First-principles data

a collision-limit estimate on r2SCAN-D4//PBE0-D3(BJ) predicts that the gas-phase reaction Al(OEt)3 → Al(OEt)2 + OEt (remark: not checked against measurements) has a log10(k∞,max/s⁻¹) at 200 °C of -28.4, a log10(k∞,max/s⁻¹) at 300 °C of -19.7 and a log10(k∞,max/s⁻¹) at 400 °C of -13.6.
a collision-limit estimate on r2SCAN-D4//PBE0-D3(BJ) gives the gas-phase reaction GaCl2(OSiMe3) → GaCl2 + OSiMe3 (remark: not checked against measurements) a log10(k∞,max/s⁻¹) at 200 °C of -25.3, a log10(k∞,max/s⁻¹) at 300 °C of -17.5 and a log10(k∞,max/s⁻¹) at 400 °C of -11.9.